Relaxed structures from a DFT study of the recoil ejection of Ni from the surface of bare NiSi(010), in the setting Pnma, whose b is the shortest axis

They can include metastable forms, forms that only their symmetry keeps from distorting, and reference structures, such as a clean host or a free molecule. Many lattices were held, and may come from another functional. Learned potentials proposed many of the starting structures, and made any amorphous part.

A slab (40 Ni and 40 Si atoms), relaxed in r2SCAN with the first 32 atoms held:
80
Lattice="10.1792 0 0 0 11.0949 0 0 0 20.6" pbc="T T F"
Si 4.181 0.468 2
Si 9.271 0.468 2
Si 1.636 2.305 2
Si 6.726 2.305 2
Ni 5.048 3.819 2
Ni 10.138 3.819 2
Ni 2.503 4.502 2
Ni 7.593 4.502 2
Si 4.181 6.016 2
Si 9.271 6.016 2
Si 1.636 7.853 2
Si 6.726 7.853 2
Ni 5.048 9.367 2
Ni 10.138 9.367 2
Ni 2.503 10.049 2
Ni 7.593 10.049 2
Ni 2.586 1.045 3.674
Ni 7.676 1.045 3.674
Ni 0.041 1.728 3.674
Ni 5.131 1.728 3.674
Si 3.453 3.242 3.674
Si 8.543 3.242 3.674
Si 0.908 5.079 3.674
Si 5.998 5.079 3.674
Ni 2.586 6.593 3.674
Ni 7.676 6.593 3.674
Ni 0.041 7.276 3.674
Ni 5.131 7.276 3.674
Si 3.453 8.79 3.674
Si 8.543 8.79 3.674
Si 0.908 10.626 3.674
Si 5.998 10.626 3.674
Si 4.181 5.86 5.215
Si 9.27 5.86 5.215
Si 1.637 8.007 5.211
Si 6.726 8.006 5.212
Si 4.163 0.568 5.43
Si 9.253 0.568 5.43
Si 1.62 2.203 5.431
Si 6.709 2.203 5.431
Ni 5.029 3.727 5.382
Ni 10.119 3.728 5.381
Ni 2.476 4.4 5.366
Ni 7.565 4.4 5.366
Ni 5.017 9.462 5.362
Ni 10.106 9.462 5.362
Ni 2.483 10.138 5.38
Ni 7.573 10.137 5.38
Ni 2.587 6.611 6.665
Ni 7.677 6.611 6.665
Ni 0.044 7.255 6.663
Ni 5.134 7.255 6.663
Si 0.89 5.15 6.938
Si 5.979 5.15 6.939
Si 3.433 8.715 6.937
Si 8.522 8.715 6.936
Si 3.481 3.321 7.189
Si 8.57 3.32 7.188
Si 0.929 10.546 7.183
Si 6.017 10.545 7.183
Ni 2.538 1.095 7.261
Ni 7.628 1.095 7.26
Ni 5.082 1.669 7.261
Ni 10.171 1.669 7.26
Si 1.585 2.761 8.646
Si 6.674 2.761 8.645
Ni 4.971 4.183 8.631
Ni 10.06 4.183 8.631
Ni 2.465 4.947 8.566
Ni 7.555 4.946 8.565
Si 4.278 6.412 8.623
Si 9.368 6.411 8.622
Si 1.73 7.455 8.623
Si 6.82 7.454 8.623
Ni 5.005 8.918 8.564
Ni 10.095 8.919 8.563
Ni 2.419 9.685 8.623
Ni 7.508 9.684 8.623
Si 4.128 0.008 8.652
Si 9.217 0.008 8.651
